DFT-PBEsol run on MgLa2SiO6 (I4/m, no. 87), -1.2% biaxial strain parallel to (001) finished: V/N = 10.8 Å³/atom
DFT (LDA) run on Y3RhIn2Al3 (P-62m, no. 189) finished: V/N = 20.6 Å³/atom
DFT-r2SCAN run on tetragonal Fe2B (I4/mcm, no. 140), 4 GPa finished: net spin moment = 1.53 μB per atom [measured: Fe2B (Al2Cu type, I4/mcm) at ambient pressure: saturation moment per atom = 1.28 μB (bulk magnetic measurements)]
PET-OMAD-S (machine-learned potential) run on Na2BaSrAs2 (P-4m2, no. 115) finished: single-crystal elastic constant C44 = 7.72 GPa, Poisson's ratio (Voigt–Reuss–Hill average) = 0.322, longitudinal sound velocity v_l (polycrystalline) = 3.449 km/s, transverse sound velocity v_t of the polycrystalline aggregate = 1.767 km/s, Debye characteristic temperature from elastic data = 185.2 K
DFT-PBEsol run on AgCdAlSe3 (Cm) (remark: doubtful: the gap is so narrow that the bands may be inverted) finished: conduction-band effective mass = 0.07 mₑ
MACE-MPA-0 (machine-learned potential) run on NbNi2Ag (P4/mmm, no. 123) (remark: without LO-TO splitting) finished: ω_max(Γ) = 205 cm^-1
MACE-MPA-0 (machine-learned potential) run on HfGe (Cmcm, no. 63) finished: V/N = 18.4 Å³/atom
PET-OMat-S (machine-learned potential) run on WRh (Pmma, no. 51), -1.2% biaxial strain parallel to (010) finished: V/N = 14.7 Å³/atom
DFT-r2SCAN run on VFeCoGa (F-43m, no. 216), +1.6% biaxial strain parallel to (001) (remark: doubtful) finished: net spin moment = 0.27 μB per atom
DFT-PBEsol run on CaO2 (C2/c, no. 15) finished: V/N = 12.4 Å³/atom
DFT-r2SCAN run on Mg2SnGeAs3P (P1, no. 1) finished: density = 4.042 g/cm³, mean nearest-neighbour distance = 2.454 angstrom, unit-cell parameter a = 5.953 angstrom, b-axis length = 5.991 angstrom, c lattice constant = 7.082 angstrom, average bond length from P to its 4 closest atoms = 2.495 angstrom
PBEsol+D3(BJ) run on PbBiF5 (C2/c, no. 15) finished: conduction-band effective mass = 0.54 mₑ
DFT-HSE06 run on VAg3 (Pm-3m, no. 221) finished: V/N = 17.8 Å³/atom
DFT (LDA) run on CaAsO2Cl (P21/m, no. 11) finished: V/N = 16.9 Å³/atom
DFT-HSE06 run on Ti6Al2C (P4/mmm, no. 123) finished: bulk modulus K = 144 GPa
DFT-r2SCAN run on TlPdF3 (Pm-3m, no. 221) finished: V/N = 15.6 Å³/atom